Q: What does r2SCAN+rVV10 give for a slab model of the orthorhombic Pca21 ZrO<sub>2</sub> (001) surface (free-standing, 6 cation layers) (P ∥ c, 1×2 supercell of area 53 Å², 2 OH⁻/H⁺ adsorbate pairs on the +/− polar faces, 2 Sc on Zr sites plus 1 V_O, dopants in the first cation layer at the − face) (remark: not checked against measurements)?
A: The mean effective coordination number of Sc is 4.85, the mean bond length of Sc is 2.063 Å, the mean Bader charge of Sc is 2.08 e, the shortest distance from Sc to Sc is 3.75 Å, the shortest distance from Sc to O vacancy is 2.28 Å and the mean change in the bond vectors far from the dopants is 0.01 Å.